* Fe8PtNi (P3m1): DFT (PBEsol) electronic DOS in a window of about ±0.2 eV centered on the Fermi energy 1.217 states/eV per atom, spin polarization near the Fermi level -65.27 %, highest spin magnetic moment among all atomic sites 2.643 μ_B